Simulation summary

Mg15CdSn16O48 (space group R3) by r2SCANh -> computed band-gap energy 4.12 eV